* Cu [Fm-3m], Zr-N pair (Zr on Cu's site and interstitial N), 108-site supercell, 4.11 Å apart, sharing 1 host neighbour, N beside 6 Cu: RPBE on rescaled r2SCAN geometries (remark: not checked against measurements; may not be converged with the k-mesh) binding energy (positive if they attract) 0.027 eV